DFT results

Ac9Sb4As2N3 in Pnma / r²SCAN+rVV10 / density 7.73 g/cm³ / energy above competing phases 57 meV/atom / cohesive energy 5.18 eV/atom
CsIr4Ga2Ge2 in I4/mmm / r²SCAN+rVV10 / density 11.28 g/cm³ / energy above competing phases 60 meV/atom / cohesive energy 5.32 eV/atom / states at Fermi level 0.39 per eV per atom